Computed values

compound  symmetry  method  remark  net magnetization [Bohr magnetons per atom]
PaRe2  I4_1/amd, #141  DFT-r2SCAN  -  0.0
CaMg2OsH8  P-3m1, #164  DFT-r2SCAN  -  0.0
NdNi4Al  Cmmm, #65  DFT-r2SCAN  4f moments left out  0.0
YbPtSn  P-62m, #189  DFT-r2SCAN  -  0.0
CsKPdSe2  Pmmn  r2SCAN+rVV10  -  0.0
beta-BaZn2As2  -  DFT-r2SCAN  -  0.0
CaCl2F8  P4/nbm  DFT-r2SCAN  -  0.0
SnSbTe  P-3m1, #164  r2SCAN+rVV10  -  0.0
RaHBr  P-6m2, #187  DFT-r2SCAN  -  0.0
Y2IrGe2  C2/m, #12  r2SCAN+rVV10  -  0.0
Cs2PbSe2  Pm  DFT-PBE  -  0.0
ordered LiBr1.5Cl0.5O2  Cm, #8  r2SCAN+rVV10  -  0.0
Cs4Br3F2  P-1, #2  rev-vdW-DF2  -  0.0
GdCo2B2C  I4/mmm  DFT-r2SCAN  -  0.0
Ca3Ta2S8  P2_1/c, #14  DFT-r2SCAN  -  0.0
SrCu2  P6/mmm  DFT-r2SCAN  -  0.0